transition-state theory on r2SCAN+rVV10 run on methylated amorphous SiO₂ as a model for SiOCH, with 2.8 Si–CH₃ nm⁻² and 1.4 OH nm⁻², reaction O-[C3H9Si]* + Ru(acac)2(CO)2 → O-Ru(acac)(CO)2* + [C3H9Si]acac (Ru(acac)2(CO)2 = bis(acetylacetonato)dicarbonylruthenium) at a full inhibitor layer of (dimethylamino)trimethylsilane (bound by SiMe3(NMe2) + H* → SiC3H9* + C2H7N; 0.7 per nm²), surface cell area 1.45 nm², p = 10 Pa (remark: not checked against measurements; one patch of a glass that a learned potential made; the slab may have a lower form; with estimated vibrations) finished: log₁₀ of the net reaction rate per surface site (s⁻¹) at 150 °C, side reactions ignored = -32.3, log₁₀ of the net reaction rate per surface site (s⁻¹) at 250 °C, side reactions ignored = -26.8, log₁₀ of the net reaction rate per surface site (s⁻¹) at 350 °C, side reactions ignored = -23.0